Simulation summary

InP (indium phosphide), La substitutional on In, neutral charge state by HSE06 (remark: from a small supercell, whose images affect the defect strongly) => separation between the lanthanum atom and each of its 4 nearest phosphorus atoms 2.79 Å, spring constant along the La–P axis for each of the 4 nearest P atoms 6.1 eV/Å²